C6H2B2Cl2Se4 (No. 2), (001) plane strained biaxially by -3% | HSE06+D3(BJ) (remark: doubtful) | m_h* (harmonic average over directions): 2.036 m_0